Relaxed structures from a DFT study of N on C's site at the Si core of the 30° Shockley partial in SiC (F-43m)

They can include metastable forms and reference structures, such as a clean host or a free molecule. Learned potentials proposed many of the starting structures, and made any amorphous part.

The defect in the dipole's cell (C287NSi288, net moment 0.9 μB), relaxed in r2SCAN:
576
Lattice="16.4965 -15.1155 0.7512 15.6266 15.1155 -0.6638 0 0 12.3218" pbc="T T T"
C 9.607 7.231 -0.272
Si 20.334 5.35 -0.169
C 20.321 7.227 -0.174
Si 11.402 7.854 -0.189
Si 22.089 7.861 -0.23
C 11.422 9.752 -0.169
C 16.854 2.198 -0.056
Si 13.271 2.826 -0.091
Si 18.613 2.833 -0.081
C 13.222 4.712 -0.143
C 18.571 4.715 -0.127
Si 15.001 5.338 -0.123
C 14.986 7.225 -0.133
Si 16.764 7.851 -0.129
C 16.77 9.738 -0.104
Si 13.218 10.37 -0.108
Si 18.547 10.363 -0.123
C 18.568 12.248 -0.07
Si 11.667 0.301 0.043
Si 16.934 0.312 0.031
C 13.267 12.264 -0.037
Si 15.067 12.898 -0.018
C 9.974 -0.363 0.117
C 13.501 -2.836 0.168
Si 9.989 -2.25 0.231
Si 20.631 -2.187 0.182
C 22.52 -5.332 0.319
C 24.323 -2.758 0.337
Si 8.253 -4.814 0.367
Si 24.313 -4.683 0.39
C 8.273 -2.994 0.362
C 6.463 -5.393 0.453
Si 4.706 -2.234 0.549
Si 26.149 -2.178 0.656
C 4.734 -0.337 0.66
Si 3.047 0.319 0.746
C 31.68 -0.32 0.844
Si 29.928 0.316 0.899
C 3.234 2.211 0.916
C 26.305 -0.287 0.957
Si 5.058 2.822 0.977
Si 26.525 2.9 1.141
C 5.097 4.714 1.06
C 24.757 2.336 1.23
C 26.544 4.767 1.168
Si 6.905 5.32 1.191
Si 8.709 7.871 1.242
C 7.367 -0.501 1.262
C 8.784 2.146 1.319
C 10.524 4.703 1.329
Si 22.991 5.384 1.286
C 22.986 7.249 1.289
Si 10.567 2.81 1.386
Si 21.269 2.848 1.402
C 15.902 4.712 1.425
C 21.236 4.728 1.36
Si 12.313 5.334 1.381
Si 17.675 5.34 1.415
C 12.303 7.227 1.364
C 17.657 7.224 1.406
Si 14.091 7.851 1.405
Si 19.43 7.851 1.378
C 14.104 9.743 1.432
C 19.43 9.731 1.399
Si 15.891 10.369 1.447
C 23.087 -0.311 1.492
C 14.18 2.196 1.473
C 19.519 2.205 1.46
Si 15.951 2.825 1.473
C 15.932 12.261 1.51
Si 17.719 12.895 1.498
C 12.525 -0.324 1.621
C 17.846 -0.317 1.583
Si 9.002 0.27 1.573
Si 14.281 0.31 1.584
Si 19.599 0.319 1.552
Si 24.727 0.516 1.593
C 14.39 -12.902 1.689
Si 16.182 -12.27 1.671
C 16.228 -10.381 1.732
Si 18.018 -9.753 1.744
Si 16.222 -4.717 1.741
C 16.174 -2.833 1.69
Si 12.611 -2.208 1.709
Si 17.944 -2.203 1.686
Si 12.693 -9.732 1.782
C 12.69 -7.855 1.798
C 18.031 -7.864 1.767
Si 14.467 -7.228 1.768
Si 19.821 -7.238 1.803
C 14.447 -5.346 1.755
C 19.811 -5.346 1.783
Si 10.889 -4.732 1.818
Si 21.598 -4.714 1.831
C 10.855 -2.853 1.783
C 21.557 -2.823 1.766
Si 7.359 -2.302 1.843
Si 23.333 -2.165 1.79
C 23.415 -7.885 1.92
Si 9.136 -7.245 1.897
C 9.124 -5.38 1.909
C 25.22 -5.329 1.966
Si 5.575 -4.763 2.009
C 5.589 -2.893 2.038
Si 27.025 -4.729 2.113
Si 5.797 0.275 2.116
C 27.065 -2.833 2.19
Si 28.883 -2.218 2.264
C 2.187 -0.325 2.279
Si 0.441 0.316 2.328
C 29.028 -0.321 2.417
Si 27.297 0.322 2.508
C 5.987 2.154 2.508
C 27.375 2.226 2.644
Si 25.661 5.39 2.732
Si 7.816 2.746 2.783
Si 23.886 2.945 2.819
C 7.812 4.665 2.767
C 23.879 4.796 2.809
Si 9.605 5.321 2.842
C 9.607 7.229 2.809
Si 22.093 7.867 2.85
C 22.165 2.224 2.936
C 13.219 4.709 2.938
Si 20.339 5.351 2.911
C 14.986 7.225 2.947
C 20.324 7.23 2.905
Si 11.401 7.855 2.892
C 11.419 9.753 2.914
Si 22.218 0.33 3.042
C 11.482 2.185 2.968
C 16.858 2.199 3.023
Si 13.265 2.821 2.992
Si 18.617 2.833 2.998
C 18.575 4.716 2.953
Si 15 5.337 2.958
Si 16.766 7.852 2.951
C 16.777 9.741 2.976
Si 13.215 10.371 2.975
Si 18.557 10.367 2.957
C 13.258 12.265 3.048
C 18.599 12.259 3.009
C 15.192 -0.32 3.129
C 20.486 -0.31 3.118
Si 11.585 0.304 3.136
Si 16.944 0.313 3.11
Si 15.057 12.897 3.065
C 17.054 -12.903 3.201
Si 18.854 -12.274 3.214
C 13.512 -2.839 3.248
Si 15.272 -2.203 3.219
C 9.79 -0.343 3.217
Si 13.528 -12.262 3.253
C 13.566 -10.375 3.304
C 18.903 -10.383 3.285
Si 20.702 -9.762 3.341
Si 15.348 -9.746 3.282
C 15.354 -7.86 3.304
Si 17.136 -7.232 3.304
C 11.786 -5.356 3.343
C 17.121 -5.346 3.29
Si 13.554 -4.719 3.296
Si 18.901 -4.718 3.306
C 18.854 -2.832 3.251
Si 9.945 -2.217 3.316
Si 20.626 -2.195 3.266
C 10.032 -7.865 3.41
C 20.721 -7.865 3.357
Si 11.804 -7.23 3.351
Si 22.516 -7.239 3.433
C 22.522 -5.329 3.399
C 24.331 -2.749 3.412
C 6.457 -5.376 3.533
Si 8.218 -4.733 3.453
Si 24.315 -4.679 3.468
C 8.179 -2.818 3.454
Si 4.767 -2.243 3.625
Si 26.176 -2.187 3.732
C 4.945 -0.35 3.716
Si 3.146 0.304 3.808
C 31.653 -0.322 3.932
C 26.418 -0.316 4.049
Si 29.906 0.318 3.989
Si 24.772 0.525 3.956
C 3.257 2.199 3.989
Si 5.073 2.811 4.05
C 5.103 4.709 4.133
Si 26.537 2.906 4.22
C 26.551 4.773 4.249
C 24.782 2.342 4.337
Si 6.907 5.319 4.268
Si 8.708 7.872 4.322
C 8.75 2.127 4.419
C 10.517 4.694 4.412
C 21.235 4.729 4.442
Si 22.99 5.392 4.369
C 12.301 7.224 4.445
C 22.984 7.256 4.373
C 19.514 2.205 4.544
Si 10.553 2.796 4.473
Si 21.265 2.847 4.481
C 15.904 4.711 4.505
Si 12.31 5.329 4.462
Si 17.677 5.338 4.494
C 17.657 7.223 4.486
Si 14.091 7.849 4.485
Si 19.43 7.849 4.459
C 14.105 9.742 4.511
C 19.428 9.728 4.483
Si 15.892 10.368 4.526
C 23.198 -0.272 4.597
Si 14.285 0.31 4.646
Si 19.588 0.319 4.64
C 14.184 2.196 4.551
Si 15.954 2.825 4.552
C 15.934 12.26 4.584
Si 17.722 12.896 4.569
C 12.532 -0.327 4.669
C 17.838 -0.317 4.669
C 14.391 -12.901 4.774
Si 16.179 -12.268 4.754
C 16.228 -10.379 4.813
Si 18.017 -9.749 4.825
C 18.032 -7.86 4.848
Si 14.468 -7.226 4.849
C 14.447 -5.345 4.838
Si 16.222 -4.717 4.823
C 10.857 -2.857 4.838
C 16.172 -2.833 4.774
C 21.574 -2.809 4.845
Si 12.612 -2.211 4.776
Si 17.941 -2.203 4.768
Si 8.93 0.262 4.825
Si 12.696 -9.729 4.861
C 12.692 -7.852 4.881
Si 19.822 -7.234 4.884
C 19.815 -5.341 4.864
Si 10.891 -4.734 4.885
Si 21.605 -4.706 4.911
Si 23.362 -2.144 4.874
C 23.416 -7.885 4.999
Si 9.136 -7.246 4.957
C 9.126 -5.382 4.955
C 25.218 -5.329 5.046
Si 5.573 -4.77 5.101
Si 7.337 -2.296 5.104
Si 27.022 -4.728 5.198
C 5.577 -2.903 5.151
C 27.059 -2.831 5.283
C 2.199 -0.323 5.323
Si 28.876 -2.211 5.352
Si 0.449 0.316 5.385
Si 5.72 0.292 5.37
C 29.002 -0.314 5.521
Si 27.25 0.338 5.604
C 5.954 2.178 5.606
C 7.339 -0.49 5.683
C 27.376 2.233 5.731
C 7.806 4.674 5.849
Si 25.657 5.395 5.807
Si 7.797 2.761 5.873
Si 23.891 2.913 5.885
C 23.882 4.78 5.888
Si 9.604 5.323 5.923
C 9.607 7.231 5.889
Si 22.091 7.859 5.932
C 11.499 2.186 6.046
C 22.164 2.228 6.015
C 13.222 4.712 6.018
C 18.574 4.715 6.035
Si 15.001 5.338 6.038
Si 20.338 5.348 5.991
C 14.986 7.225 6.027
C 20.323 7.225 5.988
Si 11.402 7.854 5.972
Si 16.765 7.851 6.031
C 11.422 9.752 5.994
Si 18.547 10.362 6.038
Si 22.253 0.344 6.102
C 16.857 2.198 6.107
Si 13.271 2.826 6.07
Si 18.617 2.832 6.08
C 16.771 9.738 6.057
Si 13.218 10.371 6.054
C 18.568 12.247 6.091
C 13.266 12.264 6.125
Si 15.066 12.898 6.144
C 15.176 -0.318 6.212
C 20.504 -0.304 6.182
Si 11.668 0.302 6.204
Si 16.935 0.312 6.192
C 17.058 -12.904 6.277
Si 13.528 -12.262 6.336
Si 18.859 -12.274 6.289
C 13.502 -2.835 6.329
C 18.858 -2.83 6.329
Si 15.266 -2.202 6.3
Si 20.63 -2.189 6.34
C 9.974 -0.363 6.278
C 13.567 -10.374 6.385
C 18.905 -10.384 6.36
Si 20.704 -9.766 6.417
Si 15.348 -9.745 6.363
C 15.356 -7.86 6.385
C 20.721 -7.868 6.436
Si 11.8 -7.226 6.431
Si 17.138 -7.231 6.385
C 11.777 -5.349 6.424
C 17.123 -5.346 6.371
Si 13.549 -4.716 6.377
Si 18.903 -4.716 6.386
Si 9.989 -2.25 6.392
C 10.024 -7.851 6.49
Si 22.515 -7.241 6.512
C 22.52 -5.332 6.48
Si 8.253 -4.813 6.528
Si 24.312 -4.682 6.549
C 8.273 -2.994 6.523
C 24.321 -2.757 6.496
C 6.464 -5.394 6.615
Si 4.706 -2.234 6.71
Si 26.144 -2.175 6.813
C 4.734 -0.338 6.821
Si 3.048 0.319 6.907
C 31.68 -0.32 7.007
C 26.298 -0.278 7.12
Si 29.928 0.318 7.058
C 3.235 2.211 7.077
Si 5.059 2.822 7.138
C 5.098 4.715 7.221
Si 26.527 2.905 7.288
C 26.546 4.77 7.327
C 7.368 -0.501 7.423
C 24.755 2.356 7.421
Si 6.905 5.32 7.352
Si 22.993 5.387 7.443
Si 8.709 7.872 7.403
C 8.784 2.146 7.48
Si 10.567 2.81 7.547
C 10.524 4.703 7.49
C 21.238 4.729 7.525
Si 12.314 5.334 7.542
C 12.303 7.227 7.526
C 22.986 7.251 7.458
Si 19.43 7.851 7.538
C 14.181 2.196 7.634
C 19.524 2.206 7.629
Si 15.951 2.825 7.634
Si 21.273 2.849 7.558
C 15.903 4.712 7.586
Si 17.675 5.34 7.575
C 17.657 7.224 7.567
Si 14.091 7.851 7.565
C 14.105 9.743 7.593
C 19.43 9.731 7.56
Si 15.891 10.369 7.608
C 17.847 -0.316 7.746
C 23.089 -0.304 7.657
Si 9.002 0.27 7.734
Si 14.281 0.31 7.745
Si 19.601 0.319 7.711
Si 24.723 0.534 7.743
C 15.932 12.261 7.671
Si 17.72 12.895 7.658
Si 16.184 -12.27 7.835
Si 17.944 -2.203 7.847
C 12.525 -0.324 7.782
C 14.394 -12.901 7.856
C 16.229 -10.381 7.894
Si 18.019 -9.752 7.905
Si 12.694 -9.73 7.938
C 18.032 -7.863 7.928
Si 14.468 -7.227 7.928
C 14.447 -5.345 7.916
C 19.812 -5.345 7.944
Si 16.223 -4.717 7.902
C 10.855 -2.852 7.944
C 16.175 -2.832 7.852
C 21.558 -2.821 7.926
Si 12.611 -2.208 7.87
Si 23.333 -2.162 7.947
C 12.691 -7.854 7.959
Si 19.821 -7.237 7.964
Si 10.889 -4.731 7.979
Si 21.599 -4.713 7.992
Si 7.359 -2.302 8.004
C 23.415 -7.884 8.082
Si 9.137 -7.244 8.056
C 9.125 -5.379 8.072
C 25.219 -5.327 8.127
Si 5.575 -4.763 8.17
C 5.589 -2.893 8.199
Si 27.024 -4.726 8.274
Si 5.797 0.275 8.277
C 27.062 -2.825 8.351
Si 28.883 -2.217 8.424
C 2.187 -0.325 8.44
Si 0.442 0.316 8.489
C 29.025 -0.318 8.578
Si 27.298 0.324 8.663
C 5.987 2.154 8.669
C 27.358 2.228 8.811
Si 7.817 2.746 8.943
C 7.812 4.665 8.928
Si 25.664 5.393 8.884
Si 23.88 2.955 8.958
C 23.885 4.788 8.984
Si 9.606 5.321 9.002
C 9.608 7.23 8.97
Si 22.092 7.869 9.012
C 11.482 2.185 9.129
C 22.184 2.227 9.115
C 13.219 4.709 9.099
C 18.574 4.717 9.114
Si 15 5.337 9.119
Si 20.336 5.353 9.071
C 14.986 7.225 9.108
C 20.323 7.231 9.067
Si 11.402 7.855 9.052
Si 16.766 7.852 9.112
C 16.777 9.742 9.137
C 11.42 9.755 9.073
Si 13.215 10.372 9.135
Si 18.557 10.368 9.118
Si 22.218 0.332 9.202
C 16.857 2.199 9.184
Si 13.265 2.82 9.152
Si 18.615 2.834 9.159
C 13.258 12.267 9.208
C 18.6 12.259 9.169
Si 15.057 12.897 9.225
C 15.192 -0.32 9.29
C 20.489 -0.307 9.281
Si 11.585 0.304 9.296
Si 16.943 0.313 9.271
C 17.056 -12.903 9.364
Si 13.529 -12.26 9.415
Si 18.856 -12.273 9.376
C 18.904 -10.383 9.446
Si 15.348 -9.745 9.443
C 13.512 -2.84 9.409
C 18.857 -2.83 9.412
Si 15.272 -2.204 9.38
Si 20.628 -2.193 9.427
C 9.79 -0.343 9.379
C 13.563 -10.375 9.464
Si 20.702 -9.761 9.502
C 15.354 -7.86 9.465
C 20.721 -7.864 9.518
Si 11.804 -7.231 9.51
Si 17.137 -7.231 9.465
C 11.786 -5.357 9.504
C 17.121 -5.346 9.451
Si 13.553 -4.72 9.457
Si 18.902 -4.717 9.467
Si 9.945 -2.217 9.477
C 10.032 -7.866 9.571
Si 22.516 -7.237 9.594
C 22.522 -5.327 9.56
Si 8.218 -4.733 9.615
Si 24.316 -4.678 9.63
C 8.179 -2.817 9.615
C 24.329 -2.743 9.574
C 6.456 -5.374 9.695
Si 4.767 -2.242 9.786
Si 26.171 -2.186 9.893
C 4.946 -0.349 9.877
Si 3.146 0.304 9.969
C 31.652 -0.321 10.092
Si 29.907 0.318 10.149
Si 24.767 0.521 10.099
C 26.409 -0.293 10.214
C 3.259 2.199 10.15
Si 5.074 2.811 10.211
C 5.104 4.709 10.294
Si 26.554 2.908 10.377
C 26.534 4.757 10.409
Si 6.907 5.319 10.428
N 24.784 2.347 10.48
Si 22.984 5.395 10.53
C 22.983 7.255 10.534
Si 8.709 7.872 10.483
C 8.75 2.128 10.579
Si 10.553 2.796 10.634
Si 21.258 2.853 10.644
C 10.517 4.694 10.572
C 21.232 4.732 10.604
Si 12.31 5.329 10.623
C 12.301 7.224 10.605
C 17.656 7.223 10.647
Si 14.091 7.849 10.645
Si 19.429 7.85 10.62
C 19.427 9.729 10.644
C 14.182 2.196 10.711
C 19.513 2.207 10.705
Si 15.952 2.825 10.712
C 15.903 4.712 10.666
Si 17.675 5.339 10.655
C 14.105 9.742 10.671
Si 15.892 10.368 10.686
C 15.934 12.26 10.745
Si 17.722 12.896 10.73
C 12.532 -0.327 10.83
C 17.838 -0.317 10.83
C 23.21 -0.247 10.766
Si 14.284 0.309 10.807
Si 19.587 0.32 10.802
C 14.388 -12.9 10.935
Si 16.18 -12.268 10.915
C 16.172 -2.834 10.935
Si 12.611 -2.211 10.937
Si 17.941 -2.203 10.93
C 16.227 -10.379 10.974
Si 12.695 -9.735 11.021
Si 18.017 -9.749 10.986
C 12.687 -7.859 11.042
C 18.032 -7.859 11.009
Si 14.466 -7.23 11.01
Si 19.824 -7.233 11.045
C 14.445 -5.348 10.999
C 19.818 -5.338 11.025
Si 10.89 -4.735 11.046
Si 16.221 -4.718 10.984
C 10.856 -2.858 10.999
C 21.58 -2.799 11.007
Si 23.371 -2.14 11.043
Si 8.93 0.263 10.986
Si 9.135 -7.246 11.118
C 9.125 -5.383 11.117
Si 21.608 -4.702 11.073
C 23.416 -7.885 11.16
C 25.218 -5.328 11.207
Si 5.572 -4.768 11.262
C 5.576 -2.902 11.312
Si 7.337 -2.295 11.265
Si 27.023 -4.727 11.358
C 27.058 -2.827 11.441
Si 28.877 -2.211 11.512
C 2.199 -0.323 11.484
Si 0.449 0.316 11.545
Si 5.72 0.292 11.531
C 29.002 -0.313 11.68
C 7.339 -0.489 11.845
Si 27.251 0.33 11.775
C 5.954 2.178 11.767
C 27.35 2.229 11.884
Si 7.797 2.761 12.034
C 7.806 4.673 12.01
C 23.888 4.764 12.033
Si 25.659 5.393 11.976
Si 23.88 2.914 12.068
Si 9.604 5.323 12.084
C 11.499 2.186 12.207
C 22.17 2.226 12.163
C 20.504 -0.301 12.343
Si 22.251 0.341 12.273
C 17.059 -12.904 12.437
Si 18.859 -12.274 12.45
C 15.175 -0.319 12.373
Si 13.524 -12.263 12.494
C 13.562 -10.377 12.546
C 18.905 -10.384 12.521
Si 15.347 -9.746 12.524
C 15.354 -7.861 12.545
Si 17.137 -7.232 12.546
C 17.123 -5.346 12.531
Si 13.548 -4.718 12.538
Si 18.903 -4.716 12.548
C 18.859 -2.829 12.49
Si 15.265 -2.203 12.461
Si 20.704 -9.766 12.578
C 20.722 -7.868 12.597
Si 11.799 -7.228 12.593
C 11.776 -5.351 12.585
C 10.023 -7.855 12.65
Si 22.515 -7.241 12.673
